Simulation summary

[RPBE + harmonic transition-state theory on rescaled r2SCAN geometries and vibrations] trigonal Al3Ni2 (P-3m1), N hopping between interstitial positions, along the fastest axis, which lies in the (001) plane, N2 pressure of 1 bar, dilute-solution approximation, ignoring compound phases (remark: not checked against measurements; the lowest interstitial has a host atom off its site, which may take a high barrier to reach; in the undisturbed crystal it would dissolve less, bind to vacancies more strongly and perhaps move faster; the barrier within one plane is at rougher settings; one hop wasn't confirmed by a DFT saddle, so a barrier may be higher; reaching this path from the most stable site may cost more): log10 of the permeability in atoms/(m s) (100 °C) = -4.8, log10 of the permeability in atoms/(m s) (400 °C) = 5.1, log10 of the permeability in atoms/(m s) (800 °C) = 9.7
[RPBE at r2SCAN's lattice] hexagonal La2O3 (P-3m1), Zr on La's site next to interstitial H, charge +2, C1 symmetry, local vibrational mode: the 3rd highest of 3 found about its light atoms, a bend or wag of H across its bond to O (remark: the structure may be metastable in r2SCAN; further local modes may be missing): harmonic wavenumber = 893 cm-1